First-principles data

formula; symmetry; case; functional; work function [eV]
orthorhombic Ta3Mo5; Immm; (001)-oriented surface, outermost layer TaMo, subsurface TaMo and Mo; DFT-r2SCAN; 4.70